Simulation summary

## LaPd3S4 (Pm-3n)
PBEsol+DMFT at 600 K with a fixed double counting results
smaller of the magnetic-ion shares of the valence and conduction band edge states in DMFT, taken as 0 when no gap exists or a wide band sets it: 0.00 %